Simulation summary

At the r2SCAN level, Ti2NiZn (#123) shows a DOS at the Fermi level of 0.48 per eV per atom.
According to r2SCAN, CaMg4In2 (#136) has a DOS at the Fermi level of 0.38 per eV per atom.
At the r2SCAN level, Hf3Rh2Pd2 (#12) shows a DOS at the Fermi level of 0.49 per eV per atom.
According to r2SCAN, Mg5Pt6Sb (Immm) has a DOS at the Fermi level of 0.25 per eV per atom.